DFT results

* glassy SiO$_2$, reaction Si-O + H2 → Si-H + H-O of one molecule with one Si-O bond, at the bond with the lowest transition state found: PBE0-D3(BJ) on r²SCAN+rVV10 geometries (remark: barely checked against measurements; a learned potential made the glass; probably about 0.2 eV too low, to judge by coupled cluster on molecules) reaction barrier measured from the molecule's most stable state beside the bond 1.87 eV
* clean ruthenium (0001) surface, reaction AlMe3 → C3H8Al* + H* (by C-H scission; AlMe3 = trimethylaluminium), 1.01 nm² cell: optB88-vdW//r²SCAN+rVV10 (remark: r2SCAN+rVV10 missed its lab check on barriers; a lower path may exist) activation barrier relative to the adsorbed state 0.58 eV, energy of the transition state with respect to the separated reactants -1.10 eV
* otherwise adsorbate-free Si$_{0.5}$Ge$_{0.5}$(001) 2×1 surface, epitaxially strained to Si (−2.0%), reaction SiCl2* → SiCl* + Cl* (decomposition of an adsorbed fragment; the group's Cl moves to a surface Ge atom that is bonded to its site) bridging neighbouring atoms of two dimers in one row (Si and Si), 2.36 nm² cell: HSE06-D3(BJ)//r²SCAN+rVV10 (remark: r2SCAN+rVV10 missed its lab check on barriers; one random arrangement of the alloy; the reference surface relaxed to a lower form) activation barrier 0.75 eV, energy barrier of the reverse step 0.55 eV
* amorphous Si$_3$N$_4$ surface with 4.3 NH$_2$ nm⁻² and 4.3 NH nm⁻², reaction [C5H7O2]* + Ru(EtCp)(dmpd) → dmpd* + [C5H7O2]Ru(EtCp) (Ru(EtCp)(dmpd) = (2,4-dimethylpentadienyl)(ethylcyclopentadienyl)ruthenium) at a full inhibitor layer of acetylacetone (enol) (bound by Hacac + NH2* → C5H7O2* + NH3; 3.4 per nm²), less one molecule per cell,, 1.16 nm² cell: rev-vdW-DF2//r²SCAN+rVV10 (remark: not checked against measurements; crowded by its periodic images; from a constrained structure, not a true saddle; its edge-sharing tetrahedra may be unusually reactive; one patch of a glass that a learned potential made; the slab has a lower form) activation barrier relative to the adsorbed state 7.08 eV